V5In [Cmmm, no. 65] by r2SCAN meta-GGA → resistivity at 300 K 55.6 μΩ cm
Ta3Nb3Pt2 [Pmm2, no. 25] by r2SCAN meta-GGA (remark: doubtful) → resistivity at 300 K 240.2 μΩ cm
YAlGe [P-62m, no. 189] by r2SCAN meta-GGA (remark: doubtful) → resistivity at 300 K 128.0 μΩ cm
TaNb3C3 [R3m, no. 160] by DFT (PBEsol) → resistivity at 300 K 76.7 μΩ cm